Within r2SCAN, from the optical spectrum, orthorhombic Nb7Mo5 (No. 65) is found to have a plasma frequency ωp of the free electrons of 7.42 eV.